Au1 In1 Mg1 (F-43m) / DFT-r2SCAN / cell volume per atom 22.4 Å^3/atom
Mg2RhAu6 (C2/m) / DFT-r2SCAN / ħω_p 5.58 eV / RMS Fermi velocity 7.72 ×10⁵ m/s / resistivity–mean free path product (ρλ) 13.0 ×10⁻¹⁶ Ω m² / ωp,min 5.02 eV / largest intraband plasma frequency 6.00 eV / ρλ product along the best axis 11.3 ×10⁻¹⁶ Ω m²
C3 Ga3 Mn4 Sc2 (C2/c) / DFT-r2SCAN / closest Mn–C contact distance 1.97 Å / closest Sc–C contact distance 2.27 Å / first-neighbor distance r(Ga–Ga) 2.62 Å
Fe1 Ga1 Mn1 Ti1 (F-43m) / DFT-r2SCAN / cell volume per atom 13.7 Å^3/atom